a shorted capacitor of (0001)-oriented wurtzite-type AlN with (001)-oriented, VO2-terminated SrVO3 electrodes (8 cation planes thick, cubic perovskite SrVO3 strained to fit the film, abrupt single-domain model, planes counted from the interface that the polarization points away from) was studied in r2SCAN+rVV10 (remark: not checked against measurements; an electrode reconstructed), where its layer-projected DOS at the Fermi energy, cation layer 1 equals 0.0033 per eV per cation, its layer-projected DOS at the Fermi energy, cation layer 2 equals 0.00011 per eV per cation, its layer-projected DOS at the Fermi energy, cation layer 3 equals 1.1e-05 per eV per cation, its layer-projected DOS at the Fermi energy, cation layer 4 equals 2.1e-06 per eV per cation, its layer-projected DOS at the Fermi energy, cation layer 5 equals 5.7e-06 per eV per cation and its layer-projected DOS at the Fermi energy, cation layer 6 equals 9e-05 per eV per cation. a hexagonal wurtzite Al0.67Sc0.33N(0001) slab between the Al-terminated (001) surfaces of two RuAl electrodes shorted together (8 cation planes thick, ordered alloy with zigzag chains of the rarer cation, CsCl-type RuAl strained to fit the film, abrupt single-domain model, planes counted from the interface that the polarization points away from) was studied in r2SCAN+rVV10 (remark: not checked against measurements; the electrode is strained by up to 5.5%), where its layer-projected DOS at the Fermi energy, cation layer 1 equals 0.017 per eV per cation, its layer-projected DOS at the Fermi energy, cation layer 2 equals 0.0022 per eV per cation, its layer-projected DOS at the Fermi energy, cation layer 3 equals 0.00033 per eV per cation, its layer-projected DOS at the Fermi energy, cation layer 4 equals 0.00014 per eV per cation, its layer-projected DOS at the Fermi energy, cation layer 5 equals 0.00058 per eV per cation and its layer-projected DOS at the Fermi energy, cation layer 6 equals 0.0030 per eV per cation. Within r2SCAN+rVV10, a tetragonal KNbO3(001) thin film (space group P4mm) with aluminum (001) top and bottom electrodes shorted together (17 cation planes thick, ending in KO, fcc Al strained to fit the film, abrupt single-domain model, planes counted from the interface that the polarization points away from) (remark: not checked against measurements; an electrode reconstructed) is found to have a layer-projected DOS at the Fermi energy, cation layer 1 of 0.0062 per eV per cation, a layer-projected DOS at the Fermi energy, cation layer 2 of 0.048 per eV per cation, a layer-projected DOS at the Fermi energy, cation layer 3 of 0.00054 per eV per cation, a layer-projected DOS at the Fermi energy, cation layer 4 of 0.026 per eV per cation, a layer-projected DOS at the Fermi energy, cation layer 5 of 0.00071 per eV per cation and a layer-projected DOS at the Fermi energy, cation layer 6 of 0.081 per eV per cation. a shorted capacitor of wurtzite AlN (0001) between Rh(111) electrodes (8 cation planes thick, fcc Rh strained to fit the film, abrupt single-domain model, planes counted from the interface that the polarization points away from) was studied in r2SCAN+rVV10 (remark: not checked against measurements), where its layer-projected DOS at the Fermi energy, cation layer 1 equals 0.012 per eV per cation, its layer-projected DOS at the Fermi energy, cation layer 2 equals 0.0012 per eV per cation, its layer-projected DOS at the Fermi energy, cation layer 3 equals 0.00015 per eV per cation, its layer-projected DOS at the Fermi energy, cation layer 4 equals 2.8e-05 per eV per cation, its layer-projected DOS at the Fermi energy, cation layer 5 equals 7.9e-05 per eV per cation and its layer-projected DOS at the Fermi energy, cation layer 6 equals 0.00061 per eV per cation.